Computed values

V_O–F complex near the a-SiO2/a-InGaZnO4 interface, model 2, 1.3 Å into the amorphous InGaZnO4 from interface 2 by HSE06 hybrid DFT (remark: one site in one model; shallow levels aren't counted) → stable charge across the gap of amorphous InGaZnO4 1 e